## m-HfO2, Nb-on-Hf substitution adjacent to a Sr-on-Hf substitution, charge -2, spin 1/2, about C1 symmetry, nucleus: Sr with 7 O at 2.29 to 2.47 Å, part of the defect, 3.31 Å from the atom with the most spin
HSE06 hybrid DFT results
remark: the isotropic part lacks core polarization
isotropic hyperfine interaction constant A_iso for ⁸⁷Sr: -0.14 MHz
⁸⁷Sr anisotropic hyperfine coupling b (A∥ = a + 2b): -0.10 MHz